First-principles data

When Mg segregated at the Σ9 (114)[1-10] symmetric tilt grain boundary in bcc W (A = 0.85 nm² per solute) is calculated with r2SCAN (remark: this method missed its lab check), the minimum segregation energy over all sites, relative to a substitutional site in bulk W (negative if bound) is -1.36 eV.